DFT results

We ran HSE06 on Pd (R-3m) (remark: doubtful) and found that its average Fermi velocity is 3.233 10⁵ m/s.